Calculated properties

Calculations on rhombohedral SrTeSO6 (R3) with HSE06+D3 (remark: doubtful: the cell and its end members may not have kept one structure) yield a formation energy referenced to the R3 phases of SrS2O6 and SrTe2O6 of 233.5 meV/atom.